Computed values

| Crystal | Symmetry | System | Theory | Computed smallest direct gap [eV] |
|---|---|---|---|---|
| Mg3Zn2Te5 | I-4m2 | - | HSE06 | 2.616 |
| Cl3F | Cmc2_1 | - | rVV10 | 2.110 |
| CsSiS3 | P-1 | - | PBEsol | 2.403 |
| RbScO2 | P6_3/mmc | at 3 GPa | TPSSh | 5.026 |
| Cu2GaBS4 | I-42m | - | HSE06 | 1.894 |
| Ca3PbS4 | P4/mmm | - | HISS | 1.891 |
| RbO2Cl | Cmcm | - | HSE06 | 4.792 |
| MgZnCd2Te4 | Cm | +3% biaxial strain in the (010) plane, other dimensions held | evGW0@PBEsol | 1.622 |